{"formula": "ScGe2SbTe5", "sg": "P3m1", "case": "under biaxial strain of +1% in the (0001) plane", "xc": "PBEsol0", "computed smallest direct gap [eV]": 1.262}
{"formula": "W3MoSe8", "sg": "Imm2", "xc": "PBE+D3(BJ)", "computed smallest direct gap [eV]": 1.194}
{"formula": "InTaO4", "sg": "I41/amd", "xc": "HSE06@PBE", "computed smallest direct gap [eV]": 4.483}
{"formula": "CdMg3S2Se2", "sg": "P3m1", "case": "pressure: 8 GPa", "xc": "PBEsol", "computed smallest direct gap [eV]": 1.827}